Simulation summary

1. bare TiN(100), tris(methylcyclopentadienyl)yttrium adsorbed on a full inhibitor layer of aniline (bound by aniline → C6H6N* + ½ H2; 4.5 per nm²), less one molecule per cell,, 1.78 nm² cell, gas at 10 Pa: transition-state theory on r2SCAN+rVV10 (remark: not checked against measurements; with estimated vibrations) log10 of the equilibrium fractional coverage by the intact molecule, ignoring reactions (250 °C) -7.4
2. amorphous Si3N4 with 4.3 NH2 and 4.3 NH per nm², bis(ethylcyclopentadienyl)ruthenium adsorbed on a full inhibitor layer of octylphosphonic acid (bound by OctPO3H2 + NH2* → PC8H18O3* + NH3; 4.3 per nm²), 1.16 nm² cell, gas at 10 Pa: transition-state theory on ωB97M-V//r2SCAN+rVV10 (remark: not checked against measurements; one patch of a glass that a learned potential made; the slab has a lower form; with estimated vibrations) log10 of the equilibrium fractional coverage by the intact molecule, ignoring reactions (250 °C) -8.2
3. Si(100)-(2×1) with Cl-Si-Si-Cl surface dimers (one Cl per dimer atom), bis(cyclopentadienyl)ruthenium adsorbed, 1.18 nm² cell, gas at 10 Pa: transition-state theory on HSE06-D3(BJ)//r2SCAN+rVV10 (remark: not checked against measurements) log10 of the equilibrium fractional coverage by the intact molecule, ignoring reactions (250 °C) -7.9
4. Cu(111) (clean surface), bis(diethylamino)silane adsorbed on a full inhibitor layer of aniline (bound by aniline → C6H6N* + ½ H2; 5.4 per nm²), 1.48 nm² cell, gas at 10 Pa: transition-state theory on optB88-vdW//r2SCAN+rVV10 (remark: not checked against measurements; with estimated vibrations) log10 of the equilibrium fractional coverage by the intact molecule, ignoring reactions (250 °C) -8.4